Simulation summary

DFT (LDA) predicts that hexagonal Ta3SnS6 (space group P63/mcm, hexagonal) has a lattice constant a of 5.696 Å and a lattice constant c of 14.37 Å.

DFT (PBEsol) gives monoclinic K2SbNbO6 (space group Pm, monoclinic) a lattice constant a of 3.981 Å, a lattice constant b of 7.933 Å and a lattice constant c of 4.005 Å.